RbTlTe (space group Pnma) / r2SCAN+rVV10 / formation energy -0.8 eV atom⁻¹
C₃H₃PN₂ (space group Cm, no. 8) / r2SCAN+D4 / theoretical density 1.34 g/cm³ / E_compound − E_competing phases 506 meV/atom